Computed values

tetragonal AgGa6Sn (P4/mmm, tetragonal) | PBEsol | energy of formation 0.03 eV per atom